Calculated properties

Task: estimate the r²SCAN+rVV10 on r²SCAN geometries result for (100) cleavage through a layer of substitutional Te on Mo sites in Mo (molybdenum) in Im-3m (1 Te per 4 primitive in-plane unit cells (planar density 2.52 × 10¹⁴ cm⁻²), electrically neutral cell, fracture plane between layers initially 1.58 Å apart) (remark: not checked against measurements; r2SCAN probably overstates the clean faces' magnetism).
Answer: change in rigid work of separation per Te atom relative to the pure crystal -3.60 eV, peak cohesive stress in unrelaxed cleavage, approximated by the stress at r2SCAN's peak-stress opening 36.6 GPa and relative shift of the maximum traction from the pure-crystal value, estimated at the opening of maximum traction in r2SCAN -17.9 %